At the one-shot HSE06 on r2SCAN+rVV10 orbitals and geometries level, a vacuum-separated Hf0.5Zr0.5O2 (100) slab containing 6 cation planes and constructed from the antipolar orthorhombic structure (space group Pbca) (indexed with a = 10.0 Å, b = 5.2 Å, c = 5.1 Å, alternating Hf/Zr layers, coverage of 3 H2O per 27 Å² surface cell on each side) (remark: not checked against measurements; some molecules are loosely bound and turn easily; sensitive to the arrangement of H; the k-mesh can miss a band edge) shows an energy from the valence band maximum to the vacuum level (average of both surfaces) of 7.29 eV and an electron affinity averaged over both surfaces of 1.42 eV. At the r2SCAN molecular dynamics level, the recoil ejection of F from the surface of Mo(110), with half a layer of O in threefold hollows (2×1), then modified (added F: 3.6 per nm²) (kick along the outward normal to the F atom, which has 3 F-Mo bonds to the surface and is outermost, 1.12 nm² cell at 0 K, one trajectory after a recoil of 5.296 eV) shows an outward z-displacement of F at time 7.57 fs of 0.54 angstrom, an outward z-displacement of F at time 16.35 fs of 1.07 angstrom, an outward z-displacement of F at time 25.29 fs of 1.51 angstrom, an outward z-displacement of F at time 38.72 fs of 2.04 angstrom and an outward z-displacement of F at time 54.82 fs of 2.57 angstrom. According to rev-vdW-DF2, CoCp(CO)2 adsorbed on Si-terminated CoSi2(111) precovered with 3.4 (Cp) per nm² (surface cell area 1.49 nm²) (remark: this method missed its lab check on clean surfaces; the search may have missed a lower arrangement of the layer) has a surface binding energy of the adsorbate, Eb (negative if bound) of -0.64 eV. According to r2SCAN+rVV10 with HSE06 band edges, Hf at the Pb position in rock salt lead selenide (space group Fm-3m, no. 225) (remark: a further charge may be stable; this method missed its lab check) has a most positive thermodynamically stable charge state of 2 e and a lower end of the stable charge-state range of 0.00 e. According to r2SCAN+rVV10, SF6 adsorbed on the bare (111) facet of Al (coverage 0.91 per nm², reacted: split into SF3 (unbound) and 3 × F (on Al), 3 S-F bonds opened) (remark: this method missed its lab check; other products may be lower) has a reactive chemisorption energy, gas-phase reference (negative = exothermic) of -4.76 eV. According to HSE06 ΔSCF on r2SCAN+rVV10 geometries, a C atom (in a molecule with no bond to the surface; bonded to 3 H and S) of intact adsorbed MeSO3H on trimethylsilylated α-cristobalite SiO2(101) (2.4 OSiMe3/nm², 2.4 OH/nm²) (adsorbed at a surface density of 0.61 × 10¹⁴ per cm²) (remark: not checked against measurements; one of several forms of this termination) has an EB(C 1s) − EB(C 1s, C bonded to 3 H and S in gas-phase MeSO3H) of -1.24 eV. At the r2SCAN+rVV10 level, the reaction W-O + HF → W-F + H-O of one molecule with one W-O bond in WO3 (amorphous) (at one 1.71 Å bond picked for a low transition state, with the attacked W bonded to 5 O, and the leaving O to 1 W) (remark: this method missed its lab check on reaction energies; a learned potential made the glass; other bonds change too; its cells are open ones, with large voids; the search is unsure in glasses with a metal; the attacked bond doesn't fully break) shows an E(product) − E(empty glass) − E(free molecule) of -1.43 eV. At the HSE level, hydrogen interstitial defect in a-In-Ge-O, In/Ge = 5/1 (155-atom model no. 1) (remark: a learned potential made the glass; the activation energy is too high, to judge by measurements on In-Ga-Zn oxides) shows a long-range Em from the lowest-energy site in the +1 charge state of 0.92 eV. According to PBEsol on rescaled r2SCAN geometries, a free-standing (001) slab, 0.71 nm thick, of Ru2Al3 (space group I4/mmm, no. 139) (5 atomic layers thick, terminated on each side by Al 1.26 Å above the next Ru plane before relaxation, current in the [010] direction at 300 K) (remark: not checked against measurements) has a G_ball/W of 4.55 G₀/nm, a Sharvin conductance per unit area of 0.494 ×10¹⁵ S/m², a ballistic conductance per unit area normalised by its bulk value of 1.00 and a σ/σ_bulk in the constant relaxation time approximation with τ = τ_bulk of 1.18. At the harmonic transition-state theory on r2SCAN+rVV10//rev-vdW-DF2 level, Ni(iPr-amd)2(ads) → Ni(CH3CH(CH2)NC(CH3)NCH(CH3)CH3)(iPr-amd)(ads) + H(ads) on CH3-precovered (2.4 per nm²) Al/Ni-terminated NiAl(110) (1.64 nm² cell, iPr-amd: N,N'-diisopropylacetamidinate) (remark: the same calculation in rev-vdW-DF2 missed its lab check on clean surfaces' barriers; DFT didn't follow the whole path; may be too fast, as any rise to the separated fragments isn't counted) shows a log10(k1/s⁻¹), forward step, T = 300 °C of 5.6 and a log10(k1/s⁻¹), forward step, T = 400 °C of 6.8. According to rev-vdW-DF2, an ordered monolayer of the aminosilane C15H33NSi (O-H* + R-SiMe2(NMe2) → O-SiMe2R* + HNMe2, R = undec-10-enyl) on hydroxylated α-Al2O3(0001), with 15.3 bridging OH per nm² (3.41 molecules per nm², 2 per cell) (remark: this kind of calculation missed its lab check) has a d_SAM (top uncoated-surface atom to top adsorbate atom, excl. H) of 11.6 angstrom. According to r2SCAN+rVV10, the reaction Ti(NMe2)4 → Ti(NMe2)3* + NMe2* (dissociative adsorption) on unpassivated Ge(100) p(2×2) surface with buckled dimers (1.28 nm² surface cell) (remark: the saddle covers only a later part of the step) has a R(Ti-Ge) in the transition-state geometry, new bond of 2.75 angstrom, a R(N-Ge) in the transition-state geometry, new bond of 1.94 angstrom, a R(Ti-N) in the transition-state geometry, bond broken of 2.89 angstrom and a lower bound on ν‡ (imaginary mode, absolute value) of 39 1/cm. According to r2SCAN+rVV10 with HSE06 band edges, P at the Pb position in rock salt lead sulfide (chemical potentials referenced to the elemental phases) (remark: not checked against measurements) has a defect formation energy at mid-gap of 1.90 eV and a stable charge state q at midgap EF of 1 e. At the PBEsol on r2SCAN geometries level, dissolved Ca in HfN (space group Fm-3m) (rich limits set by the pure elements or spontaneous vacancies, ignoring other compounds) (remark: the same calculation in r2SCAN missed its lab check) shows an equilibrium activation energy for diffusion by the Hf vacancy mechanism, relative to its most stable site (Hf-rich limit) of 6.78 eV and an equilibrium activation energy for diffusion by the Hf vacancy mechanism, relative to its most stable site (N-rich limit) of 4.89 eV. At the HSE06-D3//r2SCAN+rVV10 level, adsorbed NO on clean MgO(100) (not dissociated, surface concentration 0.71E14 cm-2) (remark: not checked against measurements) shows an adsorption energy, negative when adsorption is favourable of -0.24 eV. According to ωB97M-V/SMD//B3LYP-D4, the intermediate in the aqueous cleavage of the In-P bond of In(OH)2(H2O)-PH2 (a cluster model of InP) by acid hydrolysis with H3O⁺ (1 further explicit water, etchant at 1 mol/L, hydrolysis; at this point: with the bond whole and no new group other than water on the metal) has a Wiberg index of the scissile In–P bond to the leaving group of 0.47, a q_IAO(central In) of 1.49 e and an IAO charge on the leaving P of 0.21 e. At the r2SCAN with a full core hole level, an O atom (neighbours Zn at 1.94 Å (which has 4 O), Zn at 1.98 Å (4 O), Zn at 2.00 Å (4 O), In at 2.16 Å (6 O)) in amorphous In-Zn oxide (In:Zn = 1:2) (defect-free, quenched sample 3, 1 eV broadening, energy scale calibrated to ZnO's measured peak) (remark: not checked against measurements; a learned potential made the glass) shows a cross section at the 1st of 3 maxima in the O K-edge NEXAFS spectrum of 1.21 Mb, an O K-edge XANES peak height (absolute cross section, 2nd of 3 peaks) of 0.84 Mb and an O K-edge absorption cross section at the 3rd of 3 peaks of 0.45 Mb. At the r²SCAN level, a Zn atom (bonded to 4 O; 2.95 Å from the defect) at interstitial H (charge -1; as H on metal; nearest metals Zn at 1.7 Å, Zn at 1.8 Å, Zn at 2.9 Å, Zn at 3.0 Å and Ga at 3.1 Å) in amorphous Ga-Zn oxide (Ga:Zn = 1:5) (remark: such values missed their lab check; a learned potential made the glass; usually not the lowest form at this charge) shows a C_Q (e²qQ/h) of ⁶⁷Zn of -21.4 MHz and an electric-field-gradient (EFG) asymmetry η of 0.62. According to r2SCAN+rVV10//rev-vdW-DF2, adsorbed Ir(c-CCHCHCHCH)(CO)2 on Ir(100) (remark: the same calculation in rev-vdW-DF2 missed its lab check; an adsorbate's ring lies on the surface, and has nearly left its metal) has a ΔE_form (ref. Ir(s), CH4(g), H2O(g), H2(g)) of 6.41 eV. At the LAK on r2SCAN geometries level, an O atom (bonded to 2 In and 1 Ga; 3.98 Å from the defect) at interstitial H (charge -1; as H on metal; nearest metals In at 1.8 Å, In at 2.0 Å, In at 3.0 Å, In at 3.4 Å and Ga at 3.5 Å) in amorphous In-Ga oxide (In:Ga = 2:1) (remark: such values missed their lab check; a learned potential made the glass; usually not the lowest form at this charge; includes a lasting rearrangement of the glass) shows a ¹⁷O quadrupole coupling constant (C_Q) of 5.39 MHz. According to r2SCAN+rVV10, the reaction H2(g) + CH3* → H* + CH4(g) (exchange with a surface group; the molecule's H atom bonds to the surface group's C atom, and the rest of the molecule stays on the surface) at a surface Ga atom on otherwise clean GaSb(110) surface (H* on an Sb next to the site, 1.58 nm² cell) (remark: not checked against measurements) has an energy of adsorption before reaction, with negative values for bound states of -0.08 eV, a reaction energy ΔE, separated reactants → separated products of -0.08 eV, a reaction energy at the most stable site found, from separated reactants to separated products of -0.34 eV, a ΔE_rxn from the separated reactants to the adsorbed products, prior to desorption of -0.28 eV and an energy required to desorb the gaseous product of 0.20 eV. At the r²SCAN level, Ru migration by the vacancy mechanism in NbSi2 (space group P6222) (on Nb's site, paired with a vacancy of Nb, rich limits set by the pure elements or spontaneous vacancies, ignoring other compounds) (remark: this method missed its lab check; an upper bound; diffusion in real samples may be far faster) shows a Nb-rich activation energy for diffusion via equilibrium vacancies of 8.76 eV and a Si-rich activation energy for diffusion via equilibrium vacancies of 7.15 eV. At the RPBE//rev-vdW-DF2 level, SiH3CH3* dissociation to CH3* and SiH3* on the Si-terminated NiSi2(111) surface at a precoverage of 9.5 Cl nm⁻² (surface cell area 1.15 nm²) (remark: the surface itself rearranges; the barrier may be too high, as the path starts above the reactants' lowest state; the layer rearranges into a higher form than its reference, and a lower one may exist; the reactant is unbound in this method, so this means little) shows a reaction barrier measured from the adsorbed reactant of 4.33 eV. At the HSE level, interstitial O in amorphous InGaZnO4 (at a site where it rests at charge 0 as a peroxide ion, with O bonded to Ga at 1.86 Å, and O bonded to Zn at 2.01 Å, In at 2.15 Å) (remark: a learned potential made the glass; not checked against measurements, and a related check on crystals missed; a single hole may be bound too weakly; one site in one model; includes a lasting rearrangement of the glass; a lower form of another sort isn't counted) shows a correlation energy U of -1.24 eV. According to RPBE, Co (cobalt) (space group P63/mmc, no. 194) (uniaxial strain ⊥ (11-20), zero transverse strain) (remark: not checked against measurements; the functionals may not fail in the same way; in PBEsol an instability sets in before the peak) has a theoretical strength σth without Poisson contraction (uniaxial strain, first Cauchy stress peak) of 27.4 GPa and a nominal tensile strain at the stress maximum of 63 %. At the DD-r2SCAN + one-dimensional multiphonon theory with HSE06 coupling level, Cr at the Zn position in sphalerite zinc selenide (total spin moment of 3 μB in the +1 charge state and 4 μB in the 0 charge state) (remark: from an extrapolated curve; such values missed their lab check badly, and real capture can be far faster) shows a σp (direct multiphonon, 300 K, q = 0) of 1.9e-15 cm². At the r²SCAN level, an O atom (bonded to 2 Ga and 1 Zn; 2.88 Å from the defect) at an O vacancy with one H 3.4 Å away (charge +1; as H on metal; the missing O was bonded to 2 Ga and 1 Zn; the metals nearest to the vacant site are Ga at 1.7 Å, Ga at 2.0 Å, Zn at 2.1 Å, Ga at 3.3 Å and Zn at 3.4 Å) in amorphous oxide of Ga and Zn in the atomic ratio 2:1 (remark: not checked against measurements; a learned potential made the glass; without the cell's charged background, about 0.2 eV higher per unit of positive charge; with the core hole its sign may differ) shows a ΔEB(O 1s, initial state) with respect to the pristine-film O average of -0.49 eV and an initial-state O 1s core-level binding energy shift relative to the same atom in the defect-free structure of -0.34 eV. At the r2SCAN on r2SCAN+rVV10 geometries level, a C atom (in C12H10Co2O6; bonded to O, C and 2 Co) of reacted dicobalt hexacarbonyl tert-butylacetylene (rearranged) on hydroxylated (-111) face of monoclinic-phase ZrO2 bearing 4.5 bridging OH groups per square nanometer (adsorbed at a surface density of 0.75 × 10¹⁴ per cm²) (remark: other products may be lower) shows a ground-state Bader charge of C of 0.67 e, a Bader charge on core-ionised C, counting the hole's positive charge of -0.27 e and an increase in the adsorbate's Bader electron population with the core hole (an overestimate of the charge transfer) of 0.16. According to HSE06 on r2SCAN geometries, an O atom (bonded to 2 In and 2 Ga; 3.36 Å from the defect) at interstitial H (charge -1; as H on metal; nearest metals Ga at 1.5 Å, In at 2.3 Å, Ga at 2.3 Å, Ga at 3.5 Å and Ga at 3.5 Å) in amorphous In-Ga oxide (In:Ga = 1:5) (remark: such values missed their lab check; a learned potential made the glass; usually not the lowest form at this charge; includes a lasting rearrangement of the glass) has a ¹⁷O quadrupole coupling constant (C_Q) of 2.36 MHz. According to r2SCAN-D4/SMD//B3LYP-D4, the SiHF2-SiH3 silicon model cluster with its Si-Si bond oxidized by H2O2 + F⁻ in aqueous solution (nonconcerted oxidation, 3 additional explicit H₂O, 1 M preformed etchant complex) (remark: this method missed its lab check; no saddle was found, so a constrained structure stands in for it) has a Gibbs energy of activation Δ‡G for TS1 measured from the isolated reactants (formation of the Si-O bond, 25 °C) of 13.9 kJ mol⁻¹. According to HSE06//r2SCAN+rVV10, the removal of one surface atom as CH(g) on C(100)-(2×1):H diamond, singly H-terminated dimer atoms (1.01 nm² surface cell) (remark: not checked against measurements; an upper bound) has a lowest-energy removal cost among the sites examined, any ligands taken off the surface of 11.13 eV. At the r²SCAN level, copper at the coincidence-lattice interface of rhodium (111) with the (0001) face of β-phase Si3N4 (1 solute per 1.56 nm², 25:3 surface unit cell match, twist angle 30°, Si3N4 strain 2% and 2%) (remark: not checked against measurements; an idealized interface, with no sites tried inside the Si3N4; the host has moments that may be an artifact; the fracture surfaces are metastable; includes a transfer of charge that parted faces wouldn't have) shows a ΔE_seg^s, bulk Rh substitutional site → Si3N4 fracture surface (negative if segregation is favored) of 0.20 eV.